Calculated properties

V2GaSn (F-43m) | DFT-r2SCAN | formation energy per atom: 0.3 eV atom⁻¹